crystal; space group; system; theory; remark; result
Nb2N; P-31m; dissolved Zr, rich limits set by the pure elements or spontaneous vacancies, ignoring other compounds; optB86b-vdW on r2SCAN geometries; the same calculation in r2SCAN missed its lab check; "Nb-rich equilibrium activation enthalpy of diffusion via V_Nb, with its most stable site as the zero of energy 6.16 eV; N-rich equilibrium activation enthalpy of diffusion via V_Nb, with its most stable site as the zero of energy 4.58 eV"
amorphous multicomponent oxide with In, Ga and Zn cations in a mole ratio of 2:3:1; -; "In atom (bonded to 5 O; 3.27 Å from the defect) at an O vacancy holding two H (charge +2; as one H on metal and a hydroxyl; the missing O was bonded to 2 In and 1 Ga; nearest metals Ga at 1.8 Å, In at 2.1 Å, In at 2.5 Å, Ga at 2.9 Å and Zn at 3.1 Å)"; LAK on r2SCAN geometries; "such values missed their lab check, which had only other elements; a learned potential made the glass"; ¹¹⁵In nuclear quadrupole coupling constant (C_Q) 279 MHz
SiH(CH3)3(ads) on N(CH3)2-precovered Mo(110) with a N(CH3)2 areal density of 4.5 × 10^14 cm⁻²; -; 1.12 nm² of surface per periodic cell; RPBE//rev-vdW-DF2; "the same calculation in rev-vdW-DF2 missed its lab check on clean surfaces; an adsorbed state may be short-lived; it may split as it lands"; change in E_ads with respect to the pristine surface (positive = less strongly bound) -0.23 eV
amorphous indium zinc oxide with an atomic In:Zn ratio of 5:1; -; "In atom (bonded to 5 O; 3.04 Å from the defect) at interstitial H (charge +1; as a hydroxyl; nearest metals In at 2.6 Å, In at 2.7 Å, In at 2.8 Å, In at 2.9 Å and In at 3.0 Å)"; LAK on r2SCAN geometries; "such values missed their lab check, which had only other elements; a learned potential made the glass"; ¹¹⁵In nuclear quadrupole coupling constant (C_Q) 168 MHz
CaO; Fm-3m; in tension along [110], other stresses relaxed; r²SCAN; past the first instability in r2SCAN; "tensile Cauchy stress σ at a strain of 17.5% 22.0 GPa; tensile Cauchy stress σ at a strain of 20% 23.3 GPa; tensile Cauchy stress σ at a strain of 22.5% 24.2 GPa; tensile Cauchy stress σ at a strain of 25% 24.9 GPa; tensile Cauchy stress σ at a strain of 27.5% 25.2 GPa; tensile Cauchy stress σ at a strain of 30% 25.2 GPa"
interstitial O in amorphous Ga-Zn oxide (Ga:Zn = 1:1); -; at a site where it rests at charge 0 as a peroxide ion, with O bonded to Ga at 1.92 Å, Ga at 1.93 Å, and O bonded to Zn at 2.04 Å, Zn at 2.13 Å; r²SCAN; "a learned potential made the glass; not checked against measurements, and a related check on crystals missed; a single hole may be bound too weakly; one site in one model; may include the glass's own relaxation; a lower form of another sort isn't counted"; "(0/-) thermodynamic transition level below the conduction band edge 0.94 eV; (0/-) thermodynamic transition level above the valence band edge 0.67 eV"
amorphous indium gallium oxide with an atomic In:Ga ratio of 1:5; -; "Ga atom (bonded to 4 O; 3.35 Å from the defect) at interstitial H (charge -1; as H on metal; nearest metals Ga at 1.5 Å, Ga at 2.7 Å, Ga at 2.9 Å, In at 3.2 Å and Ga at 3.3 Å)"; r²SCAN; "not checked against measurements; a learned potential made the glass; usually not the lowest form at this charge; includes a lasting rearrangement of the glass; without the cell's charged background, about 0.2 eV higher per unit of positive charge; with the core hole its sign may differ"; "initial-state Ga 1s core-level binding energy shift relative to the Ga average in the defect-free film 0.32 eV; defect-induced initial-state shift in the Ga 1s binding energy of the same atom -0.06 eV"
Si–Si bond oxidation by H2O2 in the presence of NH3 in water (SiH(SiH3)F-SiH3 cluster model of Si); -; microsolvated by 3 additional waters, 1 M etchant with its components preassociated, oxidation via a stepwise route; r2SCAN-D4/SMD//B3LYP-D4; "this method missed its lab check; the change with temperature is unreliable"; log10 of the pseudo-first-order Eyring rate constant per bond in s⁻¹ at 80 °C and 1 mol/L preassociated etchant 6.4
dissociation of adsorbed HF into adsorbed F and H on Si-terminated NbSi2(10-12) precovered with 16.3 F per nm²; -; 1.53 nm² of surface per periodic cell; harmonic transition-state theory on RPBE//rev-vdW-DF2; "the surface itself rearranges; the layer has a lower arrangement that the search missed; the barrier may be too high, as the path starts above the reactants' lowest state; the layer rearranges into a higher form than its reference, and a lower one may exist; may include a further rebuilding of the surface"; "log10 of the forward rate constant in s⁻¹ at 200 °C -4.7; log10 of the forward rate constant in s⁻¹ at 300 °C -1.9; log10 of the forward rate constant in s⁻¹ at 400 °C 0.1"
MgO; Fm-3m; Ga on Mg's site next to a vacancy of Mg, charge +1, spin 1, about C2v symmetry, nucleus: Mg with 6 O at 2.06 to 2.14 Å, 2.14 Å from the atom with the most spin, mean of 4 alike; r2SCAN on HSE06 geometries; -; "²⁵Mg nuclear quadrupole coupling constant 1.37 MHz; integrated spin magnetization in the atom's Voronoi volume -0.005 electrons"
Si; -; complex of selenium at a substitutional site and interstitial chlorine (Se_{Si}–Cl_{i}), charge 0, spin 1/2, about Cs symmetry, nucleus: Si with 3 Si at 2.34 to 2.35 Å and 1 Se at 2.41 Å, 4.15 Å from the atom with the most spin; HSE; "probably depends on the cell's size; sensitive to the k-mesh; the isotropic part lacks core polarization"; "²⁹Si isotropic hyperfine coupling constant -5.05 MHz; anisotropic HF interaction constant b for ²⁹Si (defined by A∥ = a + 2b) -5.72 MHz"
O_i near the a-HfO2/a-Al2O3 interface; -; inside the amorphous Al2O3 film, 5.5 Å off interface 1, +1 state bonded to 1 aluminum and 1 oxygen, -2 state bonded to 3 aluminum; TASK; "one site in one model; shallow levels aren't counted"; "q(E_F = E_VBM), a-HfO2 1 e; q at E_F = E_CBM of amorphous HfO2 -2 e"
beta-Ga2O3; C2/m; Os on Ga's site, charge +2, spin 3/2, on the Ga site with 6 O at a mean 2.00 Å, about Cs symmetry, nucleus: O with 2 Ga at 1.89 Å and 1 Os at 1.94 Å, 1.94 Å from the atom with the most spin; HSE; -; "isotropic part of the ¹⁷O hyperfine tensor -3.54 MHz; ¹⁷O anisotropic hfi parameter (A∥ − a)/2 -5.09 MHz; ¹⁷O NQCC 6.04 MHz; EFG asymmetry parameter η 0.46; integrated spin magnetization in the atom's Voronoi volume 0.145 electrons; spin-up minus spin-down s occupation in the atom's PAW sphere 0.002 electrons"
W(110)-(2×1) with 0.5 ML of O in threefold hollow sites; -; "Cl atom (in Cl3Ti; bonded to Ti) of the adsorbed product of the step TiCl4 → TiCl3* + Cl*, at a coverage of 0.88/nm²"; r2SCAN ΔSCF on r2SCAN+rVV10 geometries; "not checked against measurements; the product may have lower forms"; "Cl 2p3/2 binding energy shift relative to Cl bonded to Ti in gas-phase TiCl4 (work function of the adsorbate-free surface added) -2.69 eV; Cl 2p3/2 BE shift, initial-state part (adsorbate-free surface WF added, reference: Cl bonded to Ti in gas-phase TiCl4) -0.76 eV; electronic relaxation part of the work-function-corrected chlorine 2p3/2 XPS shift vs. Cl attached to Ti in TiCl4 vapour (Φ of the adsorbate-free surface added) -1.93 eV"
lone Rh adatom on Rh(111) precovered with 0.25 ML of N; -; -; transition-state theory on RPBE; "not checked against measurements; the added element's arrangement is assumed; the prefactor is assumed, and may be tenfold off"; "adatom hop rate per path along the easy diffusion direction at 25 °C 3.2 s⁻¹; adatom hop rate per path along the easy diffusion direction at 100 °C 1200 s⁻¹; adatom hop rate per path along the easy diffusion direction at 250 °C 1.1e+06 s⁻¹; adatom hop rate per path along the easy diffusion direction at 400 °C 5.1e+07 s⁻¹"
bare, unpassivated (100) TiN; -; O atom (bonded to C and Si) of intact adsorbed Si(OEt)4, at a coverage of 0.86/nm²; PBEsol ΔSCF on r2SCAN+rVV10 geometries; "not checked against measurements; the hole is probably overscreened in this small cell"; core-level O 1s binding-energy shift (relative to O bonded to C and Si in gaseous Si(OEt)4, after adding the adsorbate-free surface's work function) -1.69 eV
Mg1 O2 Zn1; Pmc21; interstitial aluminum (Al_{i}), alloy with ordered site occupancies; r2SCAN with HSE06 band edges; "a lower state may be missing; an unsure finite-size correction; such peaks were too low in GaN"; vertical emission energy for radiative hole capture by the +1 state 1.73 eV
clean (110) face of AlAs; -; neutral Si atom on As's site, cell cross-section 1.36 nm² parallel to the surface; r2SCAN+rVV10; this method missed its lab check; "surface segregation energy from the 6th atomic layer, negative if favorable -0.51 eV; segregation energy from the sixth atomic layer to the third atomic layer, negative if favourable -0.11 eV; energy change on moving the atom from the sixth to the fourth layer -0.04 eV"
amorphous HfO2 on amorphous InGa3Zn2O8; -; "O atom (bonded to 1 Zn at 1.98 Å and 2 Hf at 1.98 to 2.08 Å; 2.8 Å from the defect's centre; 1.0 Å into the amorphous HfO2 from the interface) at an O vacancy with added 2 F (charge 0; 1.4 Å into the amorphous InGa3Zn2O8 from the interface) in a stack"; HSE06 ΔSCF; "atoms' shifts narrowly missed their lab check; one small model of the interface; includes a wider rearrangement of the stack"; O 1s chemical shift from the average binding energy in the bulk-like region of the amorphous HfO2 in the absence of the defect 0.01 eV
a single P adatom on Pd(100); -; -; transition-state theory on r2SCAN+rVV10; "this method missed its lab check on barriers; the slab's magnetism may be an artefact; the prefactor is assumed, and may be tenfold off"; "adatom hop rate per path along the easy diffusion direction at 25 °C 2.1e-05 s⁻¹; adatom hop rate per path along the easy diffusion direction at 100 °C 0.084 s⁻¹; adatom hop rate per path along the easy diffusion direction at 250 °C 1200 s⁻¹; adatom hop rate per path along the easy diffusion direction at 400 °C 250000 s⁻¹"
O1 Zn1; -; complex of a gallium dopant on a zinc site and a missing oxygen atom (Ga_{Zn}–V_{O}), μ_tot(q = +3) = 0 μB, μ_tot(q = +2) = 1 μB, q = +3 in a metastable atomic configuration; r²SCAN; "one charge is never the lowest (negative U); the pair isn't bound at some charges; such values missed their lab check"; "Franck–Condon energy E_FC in final charge state +3, from the ground-state geometry of initial charge state +2 1.04 eV; Huang–Rhys factor on the q = +3 potential energy surface, starting from the q = +2 structure 61; effective phonon energy ħΩ in charge state +3, along the +3/+2 configuration coordinate 14 meV; effective phonon energy ħΩ in charge state +2, along the +3/+2 configuration coordinate 18 meV"
interstitial H near the interface of HfO2/SiO2 on Si(001); -; 1.4 Å into the amorphous SiO2 from interface 1, the upper (001) face of Si against SiO2, bonded to 2 Si at charge +1, bonded to 1 Si at charge -1, Fermi level at the VBM of Si, against H2 molecules; r²SCAN; "one site in one model; its depth differs with its charge; not checked against measurements"; ΔH_f (q = +1) 0.73 eV
amorphous In-Ga-Zn oxide (In:Ga:Zn = 4:2:3); -; "In atom (bonded to 5 O; 3.47 Å from the defect) at an O vacancy (charge +2; the missing O was bonded to 1 In, 1 Ga and 1 Zn; nearest metals In at 2.3 Å, Zn at 2.7 Å, Zn at 2.7 Å, Ga at 3.2 Å and Ga at 3.4 Å)"; LAK on r2SCAN geometries; "such values missed their lab check, which had only other elements; a learned potential made the glass; includes a lasting rearrangement of the glass; the sign means little, as η is near 1"; ¹¹⁵In nuclear quadrupole coupling constant (C_Q) 191 MHz
Ti/C co-substituted zinc-blende AlN with cation-site Ti and anion-site C fractions of 2.08% and 2.08% respectively; -; σ = 0, single SQS configuration, Al47TiCN47; r2SCAN+rVV10; -; "effective CN of C 4.0; average bond distance of C to its bonded neighbors 1.930 angstrom"